{"compound": "Be4In5Ir3S16", "space_group": "P-1", "method": "r²SCAN, on the structure from r²SCANh", "ε_∞ (r2SCAN)": 8.08}
{"compound": "RbFeO8S2", "space_group": "P2/m", "method": "r²SCAN+U", "D_calc [g/cc]": 3.10, "energy relative to competing phases [meV/atom]": 440}
{"compound": "CuFeCl4", "space_group": "P-42c", "method": "DFT-r2SCAN", "formation energy per atom [eV/atom]": -0.98}
{"compound": "Ni2ScSi3", "space_group": "I4/mmm", "method": "DFT-PBE", "theoretical bandgap [eV]": 0.00}
{"compound": "Mo4WB3", "space_group": "I4/mcm", "method": "DFT-PBE", "mean atomic volume [Å3/atom]": 11.9}
{"compound": "FeLiCl4", "space_group": "Fdd2", "method": "r²SCAN+U", "D_calc [g/cc]": 2.75, "energy relative to competing phases [meV/atom]": 48}
{"compound": "BaHgGeSe4", "space_group": "Ama2", "method": "DFT-HSE06", "theoretical bandgap [eV]": 2.12, "measured": "band gap 2.49 eV (orthorhombic)"}
{"compound": "Re2AgO8", "space_group": "P-4m2", "method": "DFT-r2SCAN", "theoretical bandgap [eV]": 0.85}
{"compound": "Be2Ni7Ti3", "space_group": "R-3m", "method": "DFT-r2SCAN", "total magnetic moment per atom [μB/atom]": 0.12}
{"compound": "AuSbTe", "space_group": "P-3m1", "method": "r²SCAN+rVV10", "formation energy per atom [eV/atom]": -0.05}
{"compound": "CrInRb2F6", "space_group": "Fm-3m", "method": "DFT-HSE06", "decrease in HSE06 E_g on switching to the FM configuration [eV]": 0.21, "E_g (HSE06, FM) [eV]": 3.89}
{"compound": "germylrubidium (RbGeH3)", "space_group": "P2_1/m", "method": "DFT-r2SCAN", "total magnetic moment per atom [μB/atom]": 0.00}